First-principles data

ScZrGe in P4/nmm, (001)-oriented surface, thickness t = 15.0 Å; GAM; surface energy: 0.76 J/m²
TaNi4Ga in C2/m, (100) surface, 6.4 Å film; vdW-DF3-opt1 (remark: doubtful: it includes the strain energy of another functional's geometry); surface energy: 2.10 J/m²
Mg2ZnN2 in I4/mmm, (100)-oriented surface, thickness t = 7.8 Å; PBEsol; surface energy: 1.75 J/m²
In4AlP2Sb3 in Cm, (010) surface, 8.7 Å film; r2SCAN+rVV10+SOC (remark: doubtful: it includes the strain energy of another functional's geometry); surface energy: 0.61 J/m²
Pb4CdS5 in Immm, (100) surface, 4.1 Å film; PBEsol (remark: doubtful: the cells may differ in a second way, such as a distortion that only some of them made, so their differences needn't come from the stated change); surface energy: 0.26 J/m²
CdHg4Se4Te in I-4m2, (100)-oriented surface, thickness t = 8.8 Å; PBEsol; surface energy: 0.20 J/m²
Be2Re in P63/mmc, (10-10) surface, 7.5 Å film; HSE06 (remark: doubtful: it includes the strain energy of another functional's geometry); surface energy: 4.00 J/m²
ThIrBi in F-43m, (110) surface, 7.2 Å film; r2SCAN+SOC; surface energy: 1.10 J/m²
In2Ga2BAs5 in R3m, (11-20)-oriented surface, thickness t = 8.0 Å; LDA (remark: doubtful: it includes the strain energy of another functional's geometry); surface energy: 0.50 J/m²
Ti3MoAl2 in P-3m1, (11-20)-oriented surface, thickness t = 8.9 Å; r2SCAN+rVV10; surface energy: 2.51 J/m²
hexagonal cesium trichlorovanadate(II), (10-10)-oriented surface, thickness t = 12.4 Å; r²SCAN (remark: not the ground state); surface energy: 0.13 J/m²
CdGeN2 in Pna21, (010) surface, 3.4 Å film; HSEsol+SOC (remark: doubtful: it includes the strain energy of another functional's geometry); surface energy: 1.49 J/m²
LiBaGaP2 in C2/m, (001)-oriented surface, thickness t = 8.3 Å; vdW-DF-C09 (remark: doubtful: it includes the strain energy of another functional's geometry); surface energy: 0.72 J/m²
SrMg2F6 in P-31m, (10-11)-oriented surface, thickness t = 13.6 Å; PBEsol; surface energy: 0.54 J/m²
La2PtPd2 in Immm, (001)-oriented surface, thickness t = 8.0 Å; HSE06 (remark: doubtful: it includes the strain energy of another functional's geometry); surface energy: 1.35 J/m²
Pd2InAl in P4/mmm, (110) surface, 4.3 Å film; HISS (remark: doubtful: it includes the strain energy of another functional's geometry); surface energy: 1.24 J/m²
NiAuSn4 in P2_1/c, (001)-oriented surface, thickness t = 6.6 Å; r2SCAN+rVV10; surface energy: 0.57 J/m²
InAl2P2Sb in Imm2, (010)-oriented surface, thickness t = 12.4 Å; PBEsol; surface energy: 0.70 J/m²
Ca3Zn4 in Immm, (010) surface, 11.1 Å film; MACE-MPA-0 (machine-learned potential); surface energy: 0.73 J/m²
GdLa2O3 in P-3m1, (10-10)-oriented surface, thickness t = 12.2 Å; r²SCAN; surface energy: 1.09 J/m²
silver gallium ditelluride in P2_1/c, (010)-oriented surface, thickness t = 4.1 Å; SOGGA (remark: doubtful: it includes the strain energy of another functional's geometry); surface energy: 0.26 J/m²
TiTaCo2 in P4/mmm, (110)-oriented surface, thickness t = 4.0 Å; MS0 (remark: doubtful: it includes the strain energy of another functional's geometry); surface energy: 2.41 J/m²
MoRh2Al in P4/mmm, (110)-oriented surface, thickness t = 6.0 Å; MACE-MPA-0 (machine-learned potential); surface energy: 2.25 J/m²
MgPd2Ga in Fm-3m, (110) surface, 6.5 Å film; LDA (remark: doubtful: it includes the strain energy of another functional's geometry); surface energy: 1.29 J/m²